First-principles data

SiH3CH3 adsorbed on Ru/Si-terminated CsCl-type RuSi(110) precovered with 3.1 PF3 per nm², 0.97 nm² cell / optB88-vdW//rev-vdW-DF2 (remark: the same calculation in rev-vdW-DF2 missed its lab check on clean surfaces; it may split as it lands) / adsorption energy ΔE_ads (exothermic negative): -1.20 eV / coverage-induced change in adsorption energy from the clean surface (positive if weaker): 0.26 eV
HfCp2Cl2 adsorbed on Hf/N-terminated HfN(100) / r²SCAN+rVV10//rev-vdW-DF2 (remark: the same calculation in rev-vdW-DF2 missed its lab check) / adsorption energy ΔE_ads (exothermic negative): -2.26 eV / formation energy (reference phases: Hf(s), CH₄(g), HCl(g), H₂(g)): 5.55 eV
adsorbed TaCl₅ on a bare β-Si₃N₄ (0001) surface, coverage 0.67 per nm², intact / HSE06-D3//r²SCAN+rVV10 (remark: not checked against measurements; partly dissociated, with a bond stretched by over 18%; the surface is metastable, as it has a lower form) / adsorbate binding energy Eb (more negative = stronger binding): -5.00 eV
SiH3CH3 adsorbed on Ni/Si-terminated NiSi(111) precovered with 2.6 PF3 per nm², 1.16 nm² cell / rev-vdW-DF2 (remark: this method missed its lab check on clean surfaces) / adsorption energy ΔE_ads (exothermic negative): -0.39 eV / coverage-induced change in adsorption energy from the clean surface (positive if weaker): -0.01 eV
CF4 adsorbed on bare TiN(111), ending in Ti, coverage 1.08 per nm², intact / rev-vdW-DF2 (remark: the same calculation in r2SCAN+rVV10 missed its lab check) / adsorbate binding energy Eb (more negative = stronger binding): -0.12 eV
CH₃/θ-CuAl₂(001) (Al termination, I precoverage 6.8 nm⁻²), 1.46 nm² cell / r²SCAN+rVV10//rev-vdW-DF2 (remark: the same calculation in rev-vdW-DF2 missed its lab check on clean surfaces; the surface itself rearranges) / adsorption energy ΔE_ads (exothermic negative): -1.41 eV / coverage-induced change in adsorption energy from the clean surface (positive if weaker): 0.70 eV
Hf(NMe2)4 adsorbed on bare Ni(100), coverage 1.04 per nm², intact / vdW-DF2 (remark: the same calculation in r2SCAN+rVV10 missed its lab check) / adsorbate binding energy Eb (more negative = stronger binding): -1.62 eV
AlI3 adsorbed on Al/Rh-terminated RhAl(110) precovered with 4.9 I per nm², 1.01 nm² cell / rev-vdW-DF2 (remark: this method missed its lab check on clean surfaces; an adsorbed state may be short-lived) / adsorption energy ΔE_ads (exothermic negative): -0.64 eV
SiMe3(NHSiMe3) adsorbed on Ge(100)-(2×1), with one OH and one H on each dimer, and every OH on the same side of the row, coverage 0.78 per nm², intact / rev-vdW-DF2//r²SCAN+rVV10 (remark: not checked against measurements) / adsorbate binding energy Eb (more negative = stronger binding): -0.86 eV
chd adsorbed on Ru(0001) precovered with 7.9 CO per nm², 1.02 nm² cell, chd: 1,3-cyclohexadiene / optB88-vdW//rev-vdW-DF2 (remark: the same calculation in rev-vdW-DF2 missed its lab check on clean surfaces) / adsorption energy ΔE_ads (exothermic negative): -1.39 eV / coverage-induced change in adsorption energy from the clean surface (positive if weaker): 0.90 eV
BCl₃ adsorbate on c(2×2) Cl/Cu(100), 0.5 ML Cl at fourfold hollows, coverage 0.99 per nm², intact / r²SCAN+rVV10 (remark: not checked against measurements) / adsorbate binding energy Eb (more negative = stronger binding): -0.33 eV
EtOH adsorbed on diamond(111), with one H on each top C atom, coverage 1.14 per nm², intact / r²SCAN+rVV10 (remark: not checked against measurements) / adsorbate binding energy Eb (more negative = stronger binding): -0.25 eV